Simulation summary

β-silicon nitride, oxygen–vacancy complex (O_{i}–V_{Si}) by r²SCAN (remark: v_Si–O_i(+2) can rearrange into a lower defect; v_Si–O_i can rearrange into a lower defect) → metastable transition level ε(+2/+1) measured from the VBM 0.31 eV